Within rSCAN, Sn2GeC5 (Amm2) is found to have a calculated energy gap of 0.0 eV.
Within DD-r²SCANH, rhombohedral Li₇TaO₆ (R3) (biaxially strained by -0.5% in the (101̄0) plane) is found to have a calculated energy gap of 7.6 eV.
trigonal PbGe₈C₇ (P3m1) was studied in rev-vdW-DF2, where its calculated energy gap equals 0.0 eV.
Experiment gives unstrained NaCl (Fm-3m) a band gap of 9.1 eV. Within GW (G0W0@PBE), B1 NaCl (biaxially strained by +1.5% in the (110) plane) is found to have a calculated energy gap of 7.9 eV.